DFT results

We ran DFT (PBE) on Zr2SnSiO8 in I-4m2 (+2% biaxial strain in the (001) plane, other dimensions held) and found that its ⟨d_NN⟩ is 1.875 Å, its distance from tin to the closest atom in its first coordination shell is 1.953 Å and its distance from Sn to its farthest first-shell neighbor is 1.953 Å. When ScTlSeTe in R3m (on the lattice of ErTlSeTe) is calculated with DFT (PBE), the ⟨d_NN⟩ is 3.041 Å and the mean distance between the scandium site and the 6 closest atoms is 2.924 Å. We ran PBE+D3(BJ) on ZrVS4 in P-3m1, no. 164 (+1% biaxial strain in the (0001) plane, other dimensions held) and found that its ⟨d_NN⟩ is 2.469 Å, its distance from zirconium to the closest atom in its first coordination shell is 2.528 Å and its distance from Zr to its farthest first-shell neighbor is 2.528 Å. When ZrRuC in P-62m, no. 189 (+2.4% biaxial strain in the (11-20) plane, other dimensions held) is calculated with DFT (PBE), the ⟨d_NN⟩ is 2.408 Å, the distance from carbon to the closest atom in its first coordination shell is 2.243 Å and the distance from C to its farthest first-shell neighbor is 2.582 Å. When Sn4SSeTe2 in P2/m, no. 10 (on the lattice of Pb4SSeTe2) is calculated with DFT (PBE), the ⟨d_NN⟩ is 3.115 Å and the mean distance between the tin site and the 6 closest atoms is 3.172 Å. We ran DFT (PBE) on Tl2ZnZrS4 in C2/m, no. 12 (+3% biaxial strain in the (001) plane, other dimensions held) and found that its ⟨d_NN⟩ is 2.665 Å, its distance from thallium to the closest atom in its first coordination shell is 2.965 Å and its distance from Tl to its farthest first-shell neighbor is 3.825 Å. We ran DFT (PBEsol) on TiSi2O6 in C222, no. 21 (on the lattice of SnSi2O6) and found that its ⟨d_NN⟩ is 1.654 Å and its mean distance between the titanium site and the 4 closest atoms is 1.814 Å. We ran r2SCAN meta-GGA on LaHg2 in P6/mmm (-3% biaxial strain in the (0001) plane, other dimensions held) and found that its ⟨d_NN⟩ is 2.992 Å, its distance from lanthanum to the closest atom in its first coordination shell is 3.357 Å and its distance from La to its farthest first-shell neighbor is 3.674 Å. We ran DFT (PBEsol) on Y2NAs in P3m1 (on the lattice of La2NAs) and found that its ⟨d_NN⟩ is 2.491 Å and its average distance from the Y site to its first coordination shell is 2.476 Å. When Co3Pt3Al2 in Fmmm (on the lattice of Co3Au3Al2) is calculated with DFT (PBEsol), the ⟨d_NN⟩ is 2.666 Å and the mean distance between the platinum site and the 12 closest atoms is 2.678 Å. When PbHgSeTe in P3m1, no. 156 (on the lattice of PbCdSeTe) is calculated with DFT-LDA, the ⟨d_NN⟩ is 2.769 Å and the mean distance between the mercury site and the 4 closest atoms is 2.673 Å. When Se in P3_121, no. 152 (+2.4% biaxial strain in the (0001) plane, other dimensions held) is calculated with PBE+D3(BJ), the ⟨d_NN⟩ is 2.436 Å, the distance from selenium to the closest atom in its first coordination shell is 2.436 Å and the distance from Se to its farthest first-shell neighbor is 2.436 Å. We ran rev-vdW-DF2 on Sb3B5N8 in Pmm2, no. 25 (on the lattice of Al3B5N8) and found that its ⟨d_NN⟩ is 1.485 Å and its mean distance between the antimony site and the 3 closest atoms is 1.899 Å. We ran DFT (PBE) on Sn3GeO8 in Immm (+1.5% shear strain between [010] and [100]) and found that its ⟨d_NN⟩ is 1.988 Å, its distance from oxygen to the closest atom in its first coordination shell is 1.936 Å and its distance from O to its farthest first-shell neighbor is 2.103 Å. We ran DFT (PBEsol) on In2PAs in P-4m2, no. 115 (+1.6% biaxial strain in the (110) plane, other dimensions held) and found that its ⟨d_NN⟩ is 2.599 Å, its distance from arsenic to the closest atom in its first coordination shell is 2.642 Å and its distance from As to its farthest first-shell neighbor is 2.642 Å. We ran DFT (PBE) on alpha-quartz SiO2 in P3_221, no. 154 (+3% uniaxial strain along [0001], other dimensions held) and found that its ⟨d_NN⟩ is 1.627 Å, its distance from oxygen to the closest atom in its first coordination shell is 1.627 Å and its distance from O to its farthest first-shell neighbor is 1.629 Å.